The reaction PH3(g) + Cl* → PH2* + HCl(g) (exchange with a surface group; the two bonds swap partners) at a surface Si atom that is rebonded to a step on Cl/Si(001)-(2×1) with rebonded SB-type steps (4.73 nm² surface cell) was studied in r2SCAN+rVV10 (remark: not checked against measurements), where its adsorption energy before reaction (negative if bound) equals -0.31 eV, its reaction energy (from the separated reactants to the separated products) equals 0.49 eV and its reaction energy (from the separated reactants to the adsorbed products, before desorption) equals 0.56 eV.

Within rev-vdW-DF2//r2SCAN+rVV10, the reaction SiH4(g) → SiH3* + H* (dissociative adsorption) at the two atoms of one dimer (bare Ge and bare Ge) on clean Si0.5Ge0.5(001)-2×1, strained to the lattice of Si (−2.0%) (2.36 nm² cell) (remark: not checked against measurements; one random arrangement of the alloy) is found to have an adsorption energy before reaction (negative if bound) of -0.27 eV and a reaction energy (from the separated reactants to the product) of -1.16 eV.

Within RPBE//r2SCAN+rVV10, the etch step (*O)3Si(OCH3) + H2O(g) → (*O)2Si(OCH3)(OH) + *OH (H2O breaking the Si-O back bond) on hydroxylated α-cristobalite SiO₂(101) (4.9 OH/nm², single silanols) (1.63 nm² surface cell) (remark: not checked against measurements) is found to have an adsorption energy before reaction (negative if bound) of -0.35 eV, a reaction energy (from the separated reactants to the product) of 1.26 eV and a reaction energy (from the separated reactants to the product, at the best site found) of 0.25 eV.